First-principles data

| crystal | space group | theory | crystallographic density D_x [g/cc] | formation energy with respect to competing phases [meV/atom] | cohesion energy [eV atom⁻¹] | electronic density of states at the Fermi level N(E_F) [per eV per atom] |
|---|---|---|---|---|---|---|
| BaAg7Al | Imm2, No. 44 | r2SCAN | 7.60 | 78 | 2.93 | 0.41 |
| Zr2BeGeTe | P-6m2 | r2SCAN+rVV10 | 6.96 | -26 | 5.38 | 0.20 |